Computed values

crystal	system	theory	remark	result
AlN	nearest-neighbor O_N–Ti_Al pair, charge 0, spin 1, about Cs symmetry, nucleus: N with 3 Al at 1.85 to 1.86 Å and 1 Ti at 2.14 Å, 2.14 Å from the atom with the most spin	r²SCAN on HSE06 geometries	-	quadrupole coupling eQVzz/h of ¹⁴N -0.25 MHz; net spin on the atom (in its Voronoi cell) 0.036 electrons
AlP (F-43m) with Te on 6.25% of the P sites (1.5×10²¹ cm⁻³)	periodic array of neutral dopants, at the undoped r2SCAN lattice, no spin-orbit coupling	LAK on r²SCAN geometries	not checked against measurements	Fermi level above the conduction band edge (undoped host with as many electrons in jellium) 0.479 eV
amorphous Ga-Zn mixed oxide with a molar Ga-to-Zn ratio of 2:1	Ga atom (with a share of the trapped electrons; neighbours O at 1.88 and 1.90 Å; H at 1.79 Å; nearest metal Zn at 2.32 Å; 1.4 Å from the defect) at an O vacancy holding one H (charge -1; as H on metal; the missing O was bonded to 2 Ga and 1 Zn; nearest metals Ga at 1.4 Å, Zn at 1.8 Å, Ga at 2.2 Å, Ga at 3.1 Å and Ga at 3.2 Å)	r²SCAN	a learned potential made the glass; metals trap two of the electrons	gain of s electrons in the atom's sphere (relative to the same atom without the defect) 0.19
SiO2 on 4H-SiC(11-20)	O atom (bonded to 2 Si at 1.64 to 1.65 Å with an angle of 139°; 2.1 Å from the defect's centre; 1.1 Å into the amorphous SiO2 from the interface) at a Si vacancy (charge -2; 0.7 Å into the 4H-SiC from the interface) in a stack	PBEsol ΔSCF on HSE06 geometries	atoms' shifts narrowly missed their lab check; one small model of the interface; atoms move off their sites; not converged with the cell's size	core-level O 1s binding-energy shift (relative to the same atom without the defect) -0.85 eV; initial-state part of the O 1s shift (relative to the same atom without the defect) -1.10 eV; final-state (screening) part of the O 1s shift (relative to the same atom without the defect) 0.25 eV